Simulation summary

Pb3MgSnS5 in R3m was studied in PET-OMat-S (machine-learned potential) (remark: without LO-TO splitting), where its highest phonon wavenumber at q = 0 (without LO–TO splitting) equals 278 1/cm.

Within SG4, Ta4Al3GaB4 in Cm is found to have a D(E) averaged from about 0.4 eV below to about 0.4 eV above EF of 0.353 states/eV per atom and a ΔE_mix vs. Cmcm TaAlB and Cmcm TaGaB of -1.067 meV per atom.

Within DFT (LDA), Mg6SeS5 in P-62m is found to have a ΔEf of -1.62 eV/atom.

LaRh2Si2N in I4/mmm ((100) biaxial strain, ε = +4.5%) was studied in PET-OMAD-S (machine-learned potential), where its frequency of the lowest Γ-point optical mode (negative values denote imaginary frequencies) equals 56.71 1/cm.

Within DFT-HSE06, Co3Ni2 in C2/m (remark: doubtful: the cell isn't fully relaxed) is found to have a D(E) averaged from about 0.2 eV below to about 0.2 eV above EF of 0.340 states/eV per atom, a spin polarisation in the vicinity of the Fermi level of -39.25 % and a maximum local spin moment of 2.243 μB.

CaCd2Zn2Te5 in R3m was studied in DFT-HSE06, where its a-axis lattice constant equals 4.552 Å, its lattice parameter c equals 57.36 Å, its density ρ equals 5.002 g/cm³, its mean NN distance equals 2.756 Å, its shortest Ca nearest-neighbour distance equals 2.973 Å and its longest Ca bond length in the first coordination shell equals 3.113 Å.

LaH2Br in R-3m (at 6 gigapascals) was studied in HISS, where its theoretical band-gap energy equals 3.66 eV.

Within DFT (LDA), BSi2As in I-42d (+1% biaxial strain in the (100) plane) is found to have a V/N of 16.0 Å³/atom.

Within SevenNet-0 (machine-learned potential), Sc2B2O4SeS in Cm is found to have a ΔEf of -2.40 eV/atom.

Within PET-OMAD-S (machine-learned potential), Pb7ZnTe8 in Pmmm is found to have a frequency of the lowest Γ-point optical mode (negative values denote imaginary frequencies) of -88.98 1/cm.

Within DFT-r2SCAN, LaAuZn2Si in Imm2 is found to have an electrical resistivity at 300 K of 20.2 μΩ cm.

Within HISS, phi-AgIn2 in I4/mcm (at 0.5 gigapascals) is found to have a D(E) averaged from about 0.2 eV below to about 0.2 eV above EF of 0.303 states/eV per atom.

La3Ge in Pm-3m (keeping the La3Sn lattice) was studied in DFT-PBEsol, where its D(E) averaged from about 0.2 eV below to about 0.2 eV above EF equals 1.309 states/eV per atom, its direction-averaged Drude plasma frequency equals 4.379 eV and its bulk resistivity × MFP, directional mean equals 10.44 10⁻¹⁶ Ω m².

LiZrIrSn in F-43m was studied in mTASK, where its theoretical lowest direct bandgap equals 2.563 eV.

Within PET-OMat-S (machine-learned potential), Si2CGe in I-42d ((001) biaxial strain, ε = -1.5%) is found to have an energy difference ΔE with respect to the unstrained lattice of 5.095 meV per atom and an average in-plane stress (σxx + σyy)/2 (tensile > 0) of -3.658 GPa.

Within LDA+U, Rb2Cu2HfS4 in C222 (-1.5% [001] uniaxial strain) is found to have a V/N of 22.2 Å³/atom.

Within DFT-r2SCAN, Hf2MoPt in Fm-3m is found to have a density ρ of 15.19 g/cm³, a mean NN distance of 2.844 Å, an a-axis lattice constant of 6.569 Å and an average Pt-site bond length (8 nearest neighbors) of 2.844 Å.

Within SevenNet-0 (machine-learned potential), VPd2Au in P4/mmm (+0.75% [100] uniaxial strain) is found to have a V/N of 15.4 Å³/atom.

Within DFT-r2SCAN, marcasite-type RuSb2 is found to have a Γ-point frequency of the computational cell's topmost phonon branch of 243.4 1/cm.

Sc2HfCu in P4/mmm (-1% uniaxial strain along [001]) was studied in DFT (LDA), where its D(E) averaged from about 0.2 eV below to about 0.2 eV above EF equals 1.008 states/eV per atom and its ⟨vF⟩ equals 2.866 10⁵ m/s.

Within HISS, Cd2ZnSeTe2 in I-4m2 (on the lattice of Hg2ZnSeTe2) is found to have a theoretical lowest direct bandgap of 1.852 eV.

Hf2TaNbC4 in Pmm2 was studied in DFT-PBEsol, where its bulk elastic modulus equals 290 GPa.

Sr2LuBiO6 in C2/m was studied in MS0, where its ΔEf equals -2.59 eV/atom.

Within r²SCAN+rVV10, ZrRu3B in Pm-3m (keeping the TaRu3B lattice) is found to have a theoretical band-gap energy of 0.00 eV.

Within DFT-PBEsol, Cu2ZnSiO4 in C2/m is found to have a polycrystalline transverse sound velocity of 3.287 km s⁻¹ and a Debye temperature from elastic constants of 503.9 K.

RbIrTe2 in P63/mmc was studied in vdW-DF3-opt2, where its frequency of the lowest Γ-point optical mode (negative values denote imaginary frequencies) equals 25.51 1/cm.

Within vdW-DF3-opt1, TiAuZn2 in P4/mmm is found to have a V/N of 15.3 Å³/atom.

Within DFT-r2SCAN, Cu2Co2PtNi in P4/mmm is found to have a V/N of 11.9 Å³/atom.

Hf3TiSn8 in P422 was studied in optPBE-vdW, where its D(E) averaged from about 0.4 eV below to about 0.4 eV above EF equals 0.686 states/eV per atom.

Al3BN2P2 in P-4m2 (at 4 gigapascals) was studied in DFT-r2SCAN, where its volumetric strain equals -2.394 %.

Within DFT-PBEsol, BaRh2Mg3 in P6/mmm (remark: without LO-TO splitting) is found to have a highest phonon wavenumber at q = 0 (without LO–TO splitting) of 340 1/cm.

Within DFT-PBEsol, AuAlS2 in C2/c ((001) biaxial strain, ε = +0.75%) is found to have an energy difference ΔE with respect to the unstrained lattice of 0.804 meV per atom and an average in-plane stress (σxx + σyy)/2 (tensile > 0) of 0.927 GPa.